Computed values

| compound | space group | theory | remark | result |
|---|---|---|---|---|
| C5H7ClN2NiO4 | Pna21 | r2SCAN+rVV10 | - | principal EFG component V_zz at the Ni site 6.78 ×10²¹ V/m²; EFG asymmetry (Ni) 0.68; modulus of the nickel nuclear quadrupole coupling e²Qq/h 26.6 MHz; highest pure quadrupole resonance frequency of nickel 14.3 MHz; principal EFG component V_zz at the Cl site 6.76 ×10²¹ V/m²; EFG asymmetry (Cl) 0.21 |
| Zr4PN2S | P-6m2, hexagonal | r2SCAN | metallic, and in good metals electrons carry most of the heat | B/G ratio 1.70; speed of sound (longitudinal) 7.24 km s⁻¹; speed of sound (transverse waves) 4.15 km s⁻¹; average acoustic velocity 4.61 km s⁻¹; θ_Debye 556 K; theoretical minimum κ_L 1.4 W/m-K |
| C15H11Cl2NO2 | P-1, triclinic | r2SCAN+rVV10 | - | energy separation between the two highest valence bands 0.00 eV |
| Nd5Tc2O12 | C2/m, monoclinic | r2SCAN | 4f levels left out | computed smallest direct gap 0.26 eV |
| cesium aluminate | Fd-3m, cubic | r2SCAN | - | principal EFG component V_zz at the Cs site 0.00 ×10²¹ V/m²; principal EFG component V_zz at the Al site 0.00 ×10²¹ V/m²; principal EFG component V_zz at the O site 3.53 ×10²¹ V/m²; EFG asymmetry (O) 0.00; modulus of the oxygen nuclear quadrupole coupling e²Qq/h 2.19 MHz; highest pure quadrupole resonance frequency of oxygen 0.656 MHz |
| ThCoGe | Cmcm, orthorhombic | r2SCAN | - | absolute local spin moment on Co including SOC 0.98 μB; total m_s (with SOC) 0.79 μB per formula unit |
| CrNi6In | P4/mmm | r2SCAN | - | Re ε_r at 633 nm wavelength -16; absorptive part ε_2 of the complex permittivity for 633 nm light 30 |
| Ni2Mn3Fe(PO4)6 | P1, triclinic | r2SCAN+U | - | C24 -12.2 GPa; C25 7.9 GPa; C26 -25.0 GPa; C34 -13.1 GPa; C35 -14.0 GPa; C36 -8.4 GPa |
| Am3NbO6 | P2_1/c, monoclinic | r2SCAN | - | splitting between the top valence band and the next same-spin band 0.00 eV |
| MgSbO2Br | P2_1/m, monoclinic | r2SCAN+rVV10 | - | principal EFG component V_zz at the Mg site 1.96 ×10²¹ V/m²; EFG asymmetry (Mg) 0.14; modulus of the magnesium nuclear quadrupole coupling e²Qq/h 9.44 MHz; highest pure quadrupole resonance frequency of magnesium 2.82 MHz; principal EFG component V_zz at the Sb site -29.0 ×10²¹ V/m²; EFG asymmetry (Sb) 0.21 |
| Mg3Au3Zn2 | Immm | r2SCAN | - | ħω_p 7.79 eV; rms Fermi velocity ⟨v_F²⟩^(1/2) 11.9 ×10⁵ m/s; product of resistivity and mean free path 10.2 ×10⁻¹⁶ Ω m²; lowest plasma frequency ω_p 7.64 eV; largest principal value of ω_p 8.04 eV; product of resistivity and electron mean free path along the most favourable axis 9.70 ×10⁻¹⁶ Ω m² |
| La2AuZn3Ge4 | P-4m2, tetragonal | r2SCAN | - | abs. cross section per particle volume (small sphere in water, 400–700 nm) 12 μm²/μm³; abs. cross section per particle volume (small sphere in water, 700–1350 nm) 4.1 μm²/μm³ |